Computed values

O$_{2}$TeY$_{2}$ in #139 by r2SCAN → average energy of the polar longitudinal-optic modes 35 meV